Calculated properties

| compound | space group | method | plasma energy [eV] | v_F,rms [×10⁵ m/s] | interconnect figure of merit ρλ [×10⁻¹⁶ Ω m²] | smallest principal plasma frequency [eV] | max. plasma freq. [eV] | resistivity scaling figure of merit ρλ for the best axis [×10⁻¹⁶ Ω m²] |
|---|---|---|---|---|---|---|---|---|
| Ta₁₁W | Cmmm, no. 65 | r²SCAN | 6.86 | 5.29 | 5.93 | 6.30 | 7.77 | 4.59 |